DFT (r2SCAN) gives SnCuLa [P63/mmc, no. 194] an unscreened plasma energy ħω_pl of 2.0 eV, an rms Fermi velocity of 0.49 ×10⁶ m/s, an electron–phonon coupling-weighted log-average phonon energy ħω_log of 11 meV, a ħω̄_2 of 13 meV, an EPC constant λ × second moment of the phonon energy ⟨ω²⟩ of 19 meV² and a phonon energy at 50% of the integrated e-ph coupling strength λ of 11 meV. DFT (r2SCAN) gives kesterite SnMgCu2Se4 (remark: without LO-TO splitting) an ω_max(Γ) of 285 cm⁻¹. r2SCAN+rVV10 gives TiSe5 [Cmcm] (remark: may be too low, without LO-TO splitting) a highest lattice vibrational frequency of 350 cm⁻¹. r2SCAN+rVV10 predicts that Cd4CsAs3 [P4/mmm, no. 123] (at 300 K) has a frequency ω at which the normalized cumulative κL reaches 50% of 33 cm⁻¹ and a frequency ω at which the normalized cumulative κL reaches 90% of 76 cm⁻¹. r2SCAN+rVV10 predicts that NaLiAl2Te4 [I-4] (at 300 K) has a third- to second-order force ratio F3/F2 in percent at classical thermal displacements of 22, a percent of heat-carrying phonon scattering due to four-phonon processes of 24 and a Wigner coherence term as a percentage of total κL of 6. HSE06 + SOC gives holes in AgGe2As3 [Cc, no. 9] a S (300 K, doping 1e+18 cm⁻³) of 36 uV/K, a S (300 K, doping 1e+19 cm⁻³) of 52 uV/K, a S (300 K, doping 1e+20 cm⁻³) of 66 uV/K and a S (300 K, doping 1e+21 cm⁻³) of 15 uV/K. DFT (r2SCAN) predicts that PrSO4Cl [P21/c, no. 14] (at 300 K) has a frequency ω at which the normalized cumulative κL reaches 50% of 47 cm⁻¹ and a frequency ω at which the normalized cumulative κL reaches 90% of 205 cm⁻¹. DFT (r2SCAN) gives TlLiO2 [I41/amd, no. 141] (remark: without LO-TO splitting) an ω_max(Γ) of 455 cm⁻¹. r2SCAN+rVV10 predicts that BaP2 [P21/c, no. 14] (remark: without LO-TO splitting) has an ω_max(Γ) of 424 cm⁻¹. r2SCAN + SOC gives n-type carriers in Al4CdAs4S [R3m, no. 160] a S (600 K, doping 1e+18 cm⁻³) of -571 uV/K, a S (600 K, doping 1e+19 cm⁻³) of -374 uV/K, a S (600 K, doping 1e+20 cm⁻³) of -187 uV/K and a S (600 K, doping 1e+21 cm⁻³) of -51 uV/K. r2SCAN+U gives RhFeSr2O6 [R-3, no. 148] an E_f of -2.11 eV/atom. DFT (r2SCAN) predicts that MgSiAsP [Cc, no. 9] has a highest longitudinal piezoelectric constant e of 0.21 C/m2, a maximum longitudinal piezoelectric strain coefficient of 2.4 pC/N, a max. shear d coefficient of 6.3 pC/N, a magnitude of the hydrostatic piezoelectric coefficient dh of 0.1 pC/N, a maximum g33 over all directions of 25.6 mV m/N and a maximum piezoelectric coupling k² for the thickness mode of 0.3 %.